First-principles data

| formula | space group | theory | result |
|---|---|---|---|
| FeCo2Sn3 | Pmma | r²SCAN | share of the positive part of the expansion at 300 K that modes with a negative Grüneisen parameter cancel, by r2SCAN 0.00 %; mean linear thermal expansion at 300 K in the full quasi-harmonic approximation by r2SCAN 17.2 10⁻⁶/K |
| SrAgO2 | C2/m | HSE | energy of formation -1.43 eV per atom |